{"compound": "4H-SiC", "system": "fluorine-carbon pair (F_C–C_Si), 4H polytype, charge 0, spin 1/2, on the hexagonal site of Si and the quasi-cubic site of C, about Cs symmetry, nucleus: C with 1 C at 1.57 Å and 3 Si at 1.90 to 1.95 Å, 1.57 Å from the atom with the most spin, mean of 2 alike", "method": "r2SCAN on HSE06 geometries", "Voronoi spin population of the atom [electrons]": 0.009}
{"compound": "Mn/Au(111) (single adatom, 3% biaxial compression)", "method": "transition-state theory on PBEsol with r2SCAN+rVV10's prefactor", "remark": "not checked against measurements; the adatom is metastable, as it's lower once it enters or rearranges the surface; only a scale, as the barrier is under 3 kT", "site-to-site jump frequency per path along the easiest direction at 25 °C [s⁻¹]": 2e+11, "site-to-site jump frequency per path along the easiest direction at 100 °C [s⁻¹]": 3.2e+11, "site-to-site jump frequency per path along the easiest direction at 250 °C [s⁻¹]": 5.7e+11, "site-to-site jump frequency per path along the easiest direction at 400 °C [s⁻¹]": 7.8e+11}
{"compound": "amorphous In-Ga-Zn oxide (In:Ga:Zn = 1:3:6)", "system": "In atom (with a share of the trapped electrons; neighbours O at 2.15, 2.25, 2.27 and 2.55 Å; nearest metal Zn at 2.73 Å; 1.64 Å from the defect) at an O vacancy with one H 3.6 Å away (charge -1; as H on metal; the missing O was bonded to 4 Zn; the metals nearest to the vacant site are Zn at 1.6 Å, In at 1.6 Å, Zn at 1.9 Å, Zn at 3.3 Å and Zn at 3.5 Å)", "method": "r2SCAN ΔSCF", "remark": "not checked against measurements; a learned potential made the glass; metals trap two of the electrons, and in HSE06 such forms are almost never as stable as charge +1; without the cell's charged background, about 0.2 eV higher per unit of positive charge", "In 3d core-level shift (CLS) from the mean In binding energy in the pristine film [eV]": -0.16}
{"compound": "Pt diffusion in bulk Cu", "method": "DFT (PBEsol)", "remark": "the same calculation in r2SCAN missed its lab check", "excess energy of Pt on a substitutional site over the most favorable Pt configuration there [eV]": 0.00, "energy of the Pt–vacancy complex on Cu sites above the most stable Pt configuration there [eV]": 1.22}
{"compound": "pair of identically oriented GaSe monolayers undergoing interlayer slip from AbbA BccB to AbbA CaaC stacking", "system": "compressive normal stress of 2 GPa across the layers, letters run bottom to top, capital letters denote anions", "method": "HSE06-D3(BJ) on r2SCAN+rVV10 geometries", "remark": "not checked against measurements", "shift in the vacuum electrostatic potential step, Δ(V_above − V_below) [mV]": 59.0, "switchable out-of-plane polarization P_2D (half the absolute change in dipole per area) [pC/m]": 0.261}
{"compound": "HCOO adsorbed on the Rh(211) surface with 1.7 preadsorbed Cp ligands per nm²", "system": "surface cell area 1.78 nm²", "method": "r2SCAN+rVV10//rev-vdW-DF2", "remark": "the same calculation in rev-vdW-DF2 missed its lab check on clean surfaces; the search may have missed a lower arrangement of the layer; the slab's lower magnetic state isn't used", "E_f [H2O(g)/CH4(g)/H2(g) reference] [eV]": 0.71}
{"compound": "polar orthorhombic Hf0.5Zr0.5O2(111) thin film (space group Pca2_1) with iridium (111) top and bottom electrodes shorted together", "system": "6 cation planes thick, ordered alloy, fcc Ir strained to fit the film, abrupt single-domain model, polarization counted from cubic fluorite, with 1/2 H added for each outermost cation at its top interface, polarized away from the top interface", "method": "LDA on r2SCAN+rVV10 geometries", "remark": "not checked against measurements", "Ez in the film (+z along the out-of-plane polarization) [MV/cm]": 0.7}
{"compound": "α-GaN", "system": "cadmium-cadmium pair (Cd_Ga–Cd_Ga), charge +1, spin 3/2, about C1 symmetry, nucleus: Cd with 4 N at 2.11 to 2.19 Å, part of the defect, 2.14 Å from the atom with the most spin", "method": "DD-PBE0 on HSE06 geometries", "Voronoi spin population of the atom [electrons]": 0.067}
{"compound": "OH-terminated Si(111) (one OH per surface Si atom)", "system": "gain peak (mostly the antisymmetric C-H stretch of CH3 bonded to Si) in the infrared difference spectrum (after less before, reacting groups only, field normal to the surface, 20 cm-1 line width) of the step O-H* + SiMe3(NMe2) → O-SiMe3* + HNMe2, cell area 1.2 nm²", "method": "r2SCAN+rVV10", "remark": "not checked against measurements; an idealized termination; the product may have lower forms", "IR intensity gain per cell, expressed as a single line of equal peak height [km/mol]": 10}
{"compound": "gaseous Fe(acac)3", "system": "name: tris(acetylacetonato)iron", "method": "ωB97M-V//ωB97X-D3(BJ)", "remark": "not checked against measurements; spin-contaminated", "vertical ionization potential [eV]": 8.09}
{"compound": "amorphous SiO2 bearing F, in a rearranged configuration", "system": "one impact of a neutral 25 eV Kr atom, target at 0 K, bombarded at normal incidence, line of incidence 0.56 Å from F (1.4 Å below the surface) and 0.92 Å from Si (2.3 Å below), depth zero at the highest host atom, negative on the vacuum side", "method": "r2SCAN molecular dynamics", "remark": "the total energy wasn't well conserved; one trajectory, not a mean; a learned potential made the glass", "PE gain (t = 1.3 fs) [eV]": -0.02, "PE gain (t = 9.8 fs) [eV]": 0.13, "PE gain (t = 18.5 fs) [eV]": 1.72, "PE gain (t = 28 fs) [eV]": 5.81, "PE gain (t = 41.2 fs) [eV]": 5.75, "PE gain (t = 57.6 fs) [eV]": 9.49}
{"compound": "HBr adsorbed on Br-precovered Mo(321) with 7.2 Br atoms per nm²", "system": "surface cell area 1.11 nm²", "method": "rev-vdW-DF2", "net Bader charge of the adsorbate [e]": 0.02, "work function change upon adsorption, ΔΦ [eV]": -0.10, "highest-frequency harmonic mode of the adsorbate [cm⁻¹]": 2207}
{"compound": "step H2O* → OH* + H* on COD-precovered Ru(0001) (1.3 COD/nm²)", "system": "1.59 nm² cell, cod: 1,5-cyclooctadiene", "method": "harmonic transition-state theory on optB88-vdW//rev-vdW-DF2", "remark": "the same calculation in rev-vdW-DF2 missed its lab check on clean surfaces' barriers", "log10(kf/s⁻¹) at 200 °C": 6.5, "log10(kf/s⁻¹) at 300 °C": 7.6, "log10(kf/s⁻¹) at 400 °C": 8.3, "base-10 logarithm of the per-site reverse rate constant in s⁻¹ at 300 °C and unit coverages": 3.4}
{"compound": "amorphous In-Zn mixed oxide with a molar In-to-Zn ratio of 1:5", "system": "O atom (bonded to 1 In and 3 Zn; 2.54 Å from the defect) at an O vacancy holding one H (charge -1; as H on metal; the missing O was bonded to 1 In and 3 Zn; nearest metals Zn at 1.7 Å, Zn at 1.9 Å, In at 2.1 Å, Zn at 2.6 Å and Zn at 2.9 Å)", "method": "LAK on r2SCAN geometries", "remark": "such values missed their lab check; a learned potential made the glass; it may ionize in a larger cell; metals trap two of the electrons, and in HSE06 such forms are almost never as stable as charge +1", "¹⁷O QCC (C_Q) [MHz]": 2.20}
{"compound": "H-terminated Si0.5Ge0.5(100)-(2×1) (one H per dimer atom)", "system": "surface Si atom (bonded to 2 Ge, and to N of the adsorbate; level with the adsorbate-free surface's top heavy atom) beside intact adsorbed NH, surface coverage 0.82 nm⁻²", "method": "r2SCAN ΔSCF on r2SCAN+rVV10 geometries", "remark": "one random arrangement of the alloy; at best metastable, as a reacted form is lower; a bond of the surface opens", "Si 2p3/2 binding energy (referenced to the vacuum level of the adsorbate-free surface, calibrated to one measured line) [eV]": 104.34, "ΔBE(Si 2p3/2) vs. the substrate peak [eV]": 0.39, "Si 2p3/2 initial-state shift vs. the substrate line [eV]": -0.13, "final-state relaxation term in BE(Si 2p3/2) − BE(substrate Si 2p3/2) [eV]": 0.52}
{"compound": "bixbyite In2O3", "system": "oxygen-hydrogen pair (O_i–H_i), total spin moment of 1 μB in the 0 charge state and 0 μB in the -1 charge state", "method": "DD-r2SCAN", "remark": "one charge is never the lowest (negative U); such values missed their lab check", "vertical excitation energy from the defect level to the CBM, initial charge state -1 [eV]": 2.63}
{"compound": "clean AlN(10-10) surface", "system": "ordered monolayer of the thiol C12H10S (R-SH → RS* + H*, R = biphenyl-4-yl, H* on a surface anion), 2-molecule cell, 2.59 molecules/nm²", "method": "rev-vdW-DF2", "remark": "not checked against measurements", "average reaction energy per adsorbate (uncoated surface and gas as reference, negative = favourable) [eV]": -3.70, "SAM formation energy per area vs the unfunctionalized surface and gas-phase precursor (favorable when negative) [eV/nm²]": -9.6}
{"compound": "monoclinic Ga2O3", "system": "vacancy-lithium pair (V_O–Li_Ga), Ga site with 4 O neighbours at a mean 1.84 Å and O site with 3 Ga neighbours at a mean 1.91 Å, magnetic moment 2 μ_B at q = +2 and 1 μ_B at q = +1", "method": "DD-r2SCAN", "remark": "the host also self-traps holes; such barriers missed their lab check, and real ones can be far lower", "Marcus-theory energy barrier to hole capture, initial charge +1 [eV]": 0.00}
{"compound": "AlI3(ads) on (Al,Sc)-terminated Al3Sc(111) with Cl preadsorbed at 8.6 nm⁻²", "system": "surface cell area 1.16 nm²", "method": "optB88-vdW//rev-vdW-DF2", "remark": "the same calculation in rev-vdW-DF2 missed its lab check on clean surfaces; it binds differently on the clean surface", "adsorption energy difference from the bare surface (positive if weaker) [eV]": 1.67}
{"compound": "Ru2Al3", "space_group": "I4/mmm, tetragonal", "system": "randomly distributed C interstitials, 6.0 for every 100 atomic sites of the perfect crystal", "method": "LDA on PBEsol geometries", "density of states at the Fermi level [states/(eV atom)]": 0.31}
{"compound": "one Nb atom on a free-standing trigonal-prismatic (1H) WSe2 monolayer with two adjacent Se top-bottom pairs missing", "system": "landing site, 77 atoms in the sheet supercell", "method": "HSE06+rVV10 on r2SCAN+rVV10 geometries", "E_HOMO vs. vacuum level on the side with the atom [eV]": -5.03, "bottom empty electronic level, measured from the vacuum level on the side where the atom sits [eV]": -4.14}
{"compound": "OH-terminated m-HfO2(001) (7.6 bridging OH nm⁻²)", "system": "C atom (in C3H8HfN; bonded to 3 H and N) of the adsorbed product of the step O-H* + (O)2Hf(NEtMe)2* → (O)3Hf(NEtMe)* + HNEtMe (earlier: Hf(NEtMe)4 binds at O-H and loses NEtMe as HNEtMe, then the grafted group loses NEtMe as HNEtMe to another O-H), surface coverage 0.95 nm⁻²", "method": "PBEsol ΔSCF on r2SCAN+rVV10 geometries", "remark": "not checked against measurements; the product may have lower forms", "core-level C 1s binding-energy shift relative to C bonded to 3 H and N in gaseous Hf(NEtMe)4, a mean over 4 such atoms [eV]": 0.07}
{"compound": "cubic GaAs", "system": "tin substituting for arsenic (Sn_As), charge 0, spin 1/2, about C1 symmetry, nucleus: Sn with 4 Ga at 2.54 to 2.65 Å, part of the defect and with the most spin", "method": "PBEsol on HSE06 geometries", "remark": "probably depends on the cell's size; sensitive to the k-mesh; rough, as it's sensitive to the k-mesh; the isotropic part lacks core polarization", "isotropic ¹¹⁹Sn hyperfine coupling constant A_iso [MHz]": 31.8, "¹¹⁹Sn dipolar hyperfine coupling T (A∥ = a_iso + 2T) [MHz]": -153}
{"compound": "zircon-type ZrSiO4", "system": "fluorine-fluorine pair (F_O–F_O), charge +1, spin 1/2, about C2 symmetry, nucleus: Si with 4 O at 1.61 to 1.63 Å, 3.6 Å from the atom with the most spin, mean of 2 alike", "method": "HSE06 hybrid DFT", "remark": "this charge is never the stable one; the isotropic part lacks core polarization", "isotropic hyperfine interaction with the ²⁹Si nucleus [MHz]": 0.32, "silicon-29 dipolar hyperfine coupling constant (A∥ − A_iso)/2 [MHz]": -0.59}
{"compound": "gas-phase decomposition of the Mn(SiH3)(CO)5⁻ anion to SiH3⁻ and neutral Mn(CO)5", "method": "ωB97M-V//ωB97X-D3(BJ)", "remark": "not checked against measurements", "D(0 K) [eV]": 1.84}
{"compound": "amorphous Ga-Zn oxide (Ga:Zn = 2:1)", "system": "Ga atom (bonded to 4 O; 3.96 Å from the defect) at an O vacancy (charge 0; the missing O was bonded to 2 Ga and 1 Zn; nearest metals Ga at 1.5 Å, Ga at 1.6 Å, Zn at 2.4 Å, Zn at 3.1 Å and Ga at 3.2 Å)", "method": "r2SCAN meta-GGA", "remark": "not checked against measurements; a learned potential made the glass; with the core hole its sign may differ", "Ga 1s binding energy shift without final-state effects, relative to the Ga average in the defect-free film [eV]": 0.25, "Ga 1s BE shift (initial state only, same atom, defective minus pristine) [eV]": -0.02}
{"compound": "surface reaction CHCCCO_ads → CHCC_ads + CO_ads over Ir(100)", "method": "optB88-vdW//rev-vdW-DF2", "remark": "not checked against measurements", "ΔEr (each adsorbed species calculated separately) [eV]": -0.72}
{"compound": "low-density amorphous InGaZnO4 (4.75 g/cm³)", "system": "In atom (neighbours O at 2.03, 2.12, 2.13 and 2.29 Å; H at 1.88 Å; nearest metal In at 3.10 Å; 1.88 Å from the defect) at an O vacancy holding one H (charge 0; as H on metal; the missing O was bonded to 3 In; nearest metals In at 2.3 Å, In at 2.3 Å, In at 3.0 Å, Zn at 3.2 Å and Ga at 3.2 Å)", "method": "r2SCAN meta-GGA", "remark": "not checked against measurements; a learned potential made the glass; this method's Ga and In couplings were 30 to 70% too small in two measured radicals; the isotropic part lacks core polarization; this form is never the stable one in HSE06", "¹¹⁵In Fermi contact hyperfine coupling [MHz]": -33.7, "smallest-magnitude eigenvalue of the In-115 hyperfine matrix [MHz]": -28.1, "¹¹⁵In hyperfine interaction along the principal axis of second-strongest coupling [MHz]": -36.2, "largest-magnitude eigenvalue of the In-115 hyperfine matrix [MHz]": -36.8}
{"compound": "F⁻-induced Zr–O bond scission in the ZrO2 model cluster Zr(OH)3-OZr(OH)3 in water", "system": "extra explicit waters: 6, etchant: 1 M, path: new group binds to the metal first", "method": "B3LYP-D4/C-PCM", "remark": "this method missed its lab check; the metal has fewer neighbors than in many solids, so may react far more easily than its film; the metal may hold too few waters; ωB97M-V's barriers on metals are below measured ones; forms with a further bridge, which can be much lower, were left out", "rise in G at 25 °C evaluated between the same two points as the ωB97M-V barrier [kJ mol⁻¹]": 50.4}
{"compound": "hexagonal wurtzite Al0.86B0.14N(0001) slab between the Si-terminated (111) surfaces of two NiSi2 electrodes shorted together", "system": "8 cation planes thick, ordered alloy with zigzag chains of the rarer cation, fluorite-type NiSi2 strained to fit the film, abrupt single-domain model, planes counted from the interface that the polarization points away from", "method": "r2SCAN+rVV10", "remark": "not checked against measurements; the electrode is strained by up to 5.8%; an electrode reconstructed", "LDOS at EF (cation plane 7) [per eV per cation]": 0.0024, "LDOS at EF (cation plane 8) [per eV per cation]": 0.022}
{"compound": "HfZrO4", "space_group": "Pc", "system": "Al on Hf's site next to interstitial H, polar orthorhombic phase, Hf and Zr in alternate (001) planes, charge -1, spin 1/2, about C1 symmetry, nucleus: Zr with 7 O at 2.07 to 2.25 Å, 3.54 Å from the atom with the most spin", "method": "DD-PBE0 on HSE06 geometries", "remark": "this charge is never the stable one", "Voronoi spin population of the atom [electrons]": 0.025}
{"compound": "hydrogen-covered InN(000-1)", "system": "reaction InCH3(g) → InCH3* (adsorption of a growth species), 0.75 ML H coverage, 1.30 nm² surface cell", "method": "r2SCAN+rVV10", "remark": "not checked against measurements", "energy change on adsorption ΔE [eV]": -1.49}